Calculated properties

- ordered In0.2Ga0.8As (#82): SevenNet-0 (machine-learned potential) single-crystal elastic constant C44 27.56 GPa, Poisson's ratio (Hill) 0.309, estimated Vickers hardness (empirical correlation) 3.516 GPa
- O2STeZr2 (#4): PBE computed direct band gap 2.055 eV
- Hf2S6Zr, 2D sheet: r2SCAN mean 2D Young's modulus 82.63 N/m
- N8Si3Zr3 (#146), neutral nitrogen vacancy (V_N) (next to 3 Si), 28-atom supercell, elemental reference states: MACE-MPA-0 (machine-learned potential) energy of formation 3.3 eV
- ordered Ta0.5Nb0.5C (#187), (11-20) surface plane, t_film = 4.5 Å: PBE near-Fermi-level density of states (DOS, window half-width ≈ 0.2 eV) 0.581 states/eV per atom
- ordered MoSe1.5Te0.5 (#156), neutral copper in an interstitial position (Cu_i), 24-atom supercell, elemental reference states: r²SCAN+rVV10 (remark: doubtful: it includes the strain energy of another functional's geometry) energy of formation 1.7 eV
- Co6Pd (C2/m), (100) surface, 12.6 Å film: vdW-DF-C09 WF 4.4 eV
- FeHgPt2 (#123), (110) surface plane, t_film = 4.1 Å: PBE magnetic moment per atom 1.0 Bohr magnetons per atom
- 211 MAX phase AlCNb2, (10-10) surface plane, t_film = 8.1 Å: PBE mean nearest-neighbour distance 2.297 Å, film thickness t from the outermost nuclear positions 6.945 Å, shortest nearest-neighbor distance 2.138 Å
- CdLi3 (#225), (110) surface plane, t_film = 9.3 Å: LDA E_surf 0.9 J m-2
- ordered Ga0.25Al0.75P0.25As0.75 (#160), zinc at the gallium position (Zn_Ga), 1 out of 4: PBE computed max. energy gap near EF 1.286 eV, computed HOMO-LUMO gap 0.000 eV
- AlGa3In2N6 (#156), titanium at the aluminum position (Ti_Al), 1 out of 4: PBE substitution energy E_sub 0.3 eV
- CoFeNi (#12), (100) surface plane, t_film = 6.0 Å: PBEsol near-Fermi-level density of states (DOS, window half-width ≈ 0.2 eV) 0.933 states/eV per atom, spin polarization around the Fermi energy -65.57 %, largest local magnetic moment (spin contribution) 2.695 μ_B
- ZrWN2 (P-6m2): PBEsol near-Fermi-level density of states (DOS, window half-width ≈ 0.4 eV) 0.393 states/eV per atom
- Ni3Sn-type Mg0.75Cd0.25, neutral carbon in an interstitial position (C_i), supercell of 24 atoms, under cadmium-rich conditions: r²SCAN+D3(BJ) (remark: doubtful: it includes the strain energy of another functional's geometry) energy of formation 0.9 eV
- BiSbSe2Te (R-3m), sheet, 1 layer: LDA CBM depth below vacuum 5.0 eV